DFT results

Task: estimate the r2SCAN meta-GGA result for ZrCoP2 (P4/nmm).
Answer: c33 285.0 GPa, c44 77.33 GPa, polycrystalline Poisson's ratio ν (Hill average) 0.274, longitudinal wave velocity of the polycrystalline aggregate 6.846 km s⁻¹, transverse wave speed cT in a polycrystalline solid 3.820 km s⁻¹ and Debye temperature ΘD from the average sound velocity 522.1 K